Simulation summary

AgBO2 (I-42d) by HLE17 => conduction-band effective mass 0.49 m_e
Ga3InSbAs3 (Amm2) by EV93 => conduction-band effective mass 0.04 m_e
Ba2MgCdZn2Se6 (C2/m) by r²SCAN => conduction-band effective mass 0.41 m_e
Be2SeTe (I-42d) by GGA-PBEsol (remark: doubtful) => conduction-band effective mass 0.34 m_e